r2SCAN+rVV10 predicts that LiBaBiTe (I4/mmm) (element: Bi) has an electric field gradient V_zz at the Bi site of -119.10 10²¹ V/m², a η_Q(Bi) of 0.24, a ²⁰⁹Bi nuclear quadrupole coupling constant (NQCC) of 1215.3 MHz and a highest nuclear quadrupole resonance frequency of ²⁰⁹Bi of 201.6 MHz.

PBE gives PbBi₂O₄ (R3̄m) (element: Bi) an electric field gradient V_zz at the Bi site of -50.59 10²¹ V/m², a η_Q(Bi) of 0.00, a ²⁰⁹Bi nuclear quadrupole coupling constant (NQCC) of 516.26 MHz and a highest nuclear quadrupole resonance frequency of ²⁰⁹Bi of 86.04 MHz.